PBEsol gives Ge1 Ni2 O4 (Fd-3m, no. 227) (remark: doubtful) a mean distance between the germanium site and the 4 closest atoms of 1.810 angstrom. PBE predicts that Ge1 Si2 (Cm, no. 8) has a mean distance between the germanium site and the 4 closest atoms of 2.435 angstrom. rVV10 predicts that GeZnO2 (P21/m) has a mean distance between the germanium site and the 4 closest atoms of 2.061 angstrom. PBEsol gives Ge1 O6 Ti2 (C2, no. 5) a mean distance between the germanium site and the 4 closest atoms of 1.749 angstrom. PBEsol gives Ge1 O8 Si3 (C2, no. 5) (remark: doubtful) a mean distance between the germanium site and the 4 closest atoms of 1.760 angstrom.